Computed values

According to DFT-PBEsol, Ni_Au at the 1/2⟨110⟩ edge dislocation in Au (Fm-3m) (Burgers vector 1/2⟨110⟩, line along ⟨112⟩, glide plane (111), one defect per 10.0 Å of line) has a nearest-neighbor distance of Ni at the dislocation core of 2.65 angstrom, a net charge of Ni at the dislocation core from Löwdin population analysis of 0.16 e, a distance of the lowest-energy site from the dislocation core centre of 5.6 angstrom and an excess Voronoi volume of the lowest-energy site, evaluated in the undecorated dislocation core of -1.3 %.